First-principles data

* Hf2ZrTiSi4 (space group Pm), under +4.5% of biaxial strain in the (001) plane (on the ordered crystal's own axes): WC near-Fermi-level density of states (DOS, window half-width ≈ 0.4 eV) 0.337 states/eV per atom
* PtBi2 (platinum dibismuthide) (space group P31m): DFT-PBE near-Fermi-level density of states (DOS, window half-width ≈ 0.4 eV) 0.423 states/eV per atom
* Ta2W2CN3 (space group Cmm2), V_N^0 (next to 4 Ta and 2 W), 32-atom cell: DFT (LDA) near-Fermi-level density of states (DOS, window half-width ≈ 0.4 eV) 0.284 states/eV per atom
* AgInI4 (space group P-3m1), Te_I (site 3 of 4), 1 in 24: DFT (LDA) near-Fermi-level density of states (DOS, window half-width ≈ 0.4 eV) 0.677 states/eV per atom
* Co4Pd3 (space group C2/m), Cu_Pd (site 2 of 2), 11.1% Cu: DFT-PBEsol (remark: doubtful: the average over energy may be far from the value at the Fermi level itself, and can even change the other way) near-Fermi-level density of states (DOS, window half-width ≈ 0.4 eV) 0.989 states/eV per atom, DOS spin polarization near E_F -62.34 %
* Nb4C2PS (space group P-6m2), N_C, under +2.4% of biaxial strain in the (0001) plane, 1 in 8: DFT-r2SCAN near-Fermi-level density of states (DOS, window half-width ≈ 0.4 eV) 0.385 states/eV per atom
* AuIn2 (space group P4/nmm), V_In^0 (next to 5 Au and 8 In), 24-atom cell: DFT-PBE (remark: doubtful) near-Fermi-level density of states (DOS, window half-width ≈ 0.4 eV) 0.393 states/eV per atom
* Ni3Cu (space group C2/m): DFT-PBE near-Fermi-level density of states (DOS, window half-width ≈ 0.4 eV) 1.257 states/eV per atom, DOS spin polarization near E_F -55.70 %, highest spin moment of any atom 0.613 μ_B
* Ba2CuHgS4 (space group P4/mmm), V_Cu^0, 32-atom cell: DFT-PBEsol (remark: doubtful) near-Fermi-level density of states (DOS, window half-width ≈ 0.4 eV) 0.187 states/eV per atom
* MnCo6Pt (space group P4/mmm), Zn_Co (next to 8 Co and 4 Mn), 16.7% Zn: DFT-PBEsol (remark: doubtful) near-Fermi-level density of states (DOS, window half-width ≈ 0.4 eV) 1.224 states/eV per atom, DOS spin polarization near E_F -37.70 %, total spin magnetic moment of the cell 10.86 μ_B, highest spin moment of any atom 2.892 μ_B
* Mo2VReS8 (space group Pmm2), neutral Mo vacancy (site 2 of 2), 24-atom cell: DFT (LDA) (remark: doubtful) near-Fermi-level density of states (DOS, window half-width ≈ 0.4 eV) 0.441 states/eV per atom
* Hf2ZrCN2 (space group P3m1), Hf_Zr^0, 24-atom cell: DFT-PBE near-Fermi-level density of states (DOS, window half-width ≈ 0.4 eV) 0.273 states/eV per atom
* MgSnAs2 (space group R3m): r2SCAN+D3(BJ) (remark: doubtful) near-Fermi-level density of states (DOS, window half-width ≈ 0.4 eV) 0.061 states/eV per atom
* Hf4CN3 (space group Pm-3m): MS2 near-Fermi-level density of states (DOS, window half-width ≈ 0.4 eV) 0.245 states/eV per atom
* Fe12Pt3Pd (space group I4/mmm): DFT-PBEsol near-Fermi-level density of states (DOS, window half-width ≈ 0.4 eV) 1.173 states/eV per atom, DOS spin polarization near E_F -32.77 %, highest spin moment of any atom 2.657 μ_B
* ThCr2Si2-type LaPd2As2, Au_Pd, 1 in 10: DFT (LDA) near-Fermi-level density of states (DOS, window half-width ≈ 0.4 eV) 0.356 states/eV per atom
* FePtNi6 (space group P4/mmm): DFT (LDA) near-Fermi-level density of states (DOS, window half-width ≈ 0.4 eV) 1.243 states/eV per atom, DOS spin polarization near E_F -43.93 %, highest spin moment of any atom 2.787 μ_B
* Ga2NAs (space group R3m), Sn_N, 1 in 7: DFT-r2SCAN near-Fermi-level density of states (DOS, window half-width ≈ 0.4 eV) 0.134 states/eV per atom
* AuMn (space group Pm-3m), Mn_Au^0, 32-atom cell: DFT-r2SCAN near-Fermi-level density of states (DOS, window half-width ≈ 0.4 eV) 0.486 states/eV per atom, DOS spin polarization near E_F -8.57 %, total spin magnetic moment of the cell 4.416 μ_B, highest spin moment of any atom 4.109 μ_B
* SnC (tin monocarbide) (space group P3m1), N_C (site 1 of 3), 8.33% N: DFT-PBEsol near-Fermi-level density of states (DOS, window half-width ≈ 0.4 eV) 0.146 states/eV per atom
* Ge3Si2C (space group Cm): DFT-PBEsol near-Fermi-level density of states (DOS, window half-width ≈ 0.4 eV) 0.102 states/eV per atom
* TaMo3S8 (space group P-6m2): DFT-PBE near-Fermi-level density of states (DOS, window half-width ≈ 0.4 eV) 0.172 states/eV per atom
* SiRu (space group P4/mmm), under -0.8% of biaxial strain in the (001) plane: DFT-PBE near-Fermi-level density of states (DOS, window half-width ≈ 0.4 eV) 0.142 states/eV per atom
* TaMoSe4 (space group C2/m): DFT-r2SCAN (remark: doubtful) near-Fermi-level density of states (DOS, window half-width ≈ 0.4 eV) 0.455 states/eV per atom
* Be4NiSi (space group F-43m), Ge substituting for Be, 1 in 16: DFT-PBEsol near-Fermi-level density of states (DOS, window half-width ≈ 0.4 eV) 0.265 states/eV per atom
* B4N3As (space group Pmm2): DFT-r2SCAN near-Fermi-level density of states (DOS, window half-width ≈ 0.4 eV) 0.016 states/eV per atom
* Hf4C3N (space group Pm-3m), V_Hf^0 (next to 6 C), 32-atom cell: DFT-PBE near-Fermi-level density of states (DOS, window half-width ≈ 0.4 eV) 0.247 states/eV per atom
* Cu3Al (space group P21/m), Zn_Al, 25% Zn: PBEsol+D3(BJ) near-Fermi-level density of states (DOS, window half-width ≈ 0.4 eV) 0.272 states/eV per atom
* FeCu4Al5 (space group P4/mmm): WC near-Fermi-level density of states (DOS, window half-width ≈ 0.4 eV) 0.322 states/eV per atom
* TaNbTiN3 (space group P3), neutral Ti vacancy, 36-atom cell: DFT-PBEsol near-Fermi-level density of states (DOS, window half-width ≈ 0.4 eV) 0.300 states/eV per atom
* PtPdSi (space group I-4m2), under +3% of biaxial strain in the (001) plane: DFT-PBEsol near-Fermi-level density of states (DOS, window half-width ≈ 0.4 eV) 0.359 states/eV per atom
* RuWO5 (space group Amm2), under +0.75% of biaxial strain in the (100) plane (on the ordered crystal's own axes): DFT-PBE (remark: doubtful: the average over energy may be far from the value at the Fermi level itself, and can even change the other way) near-Fermi-level density of states (DOS, window half-width ≈ 0.4 eV) 0.253 states/eV per atom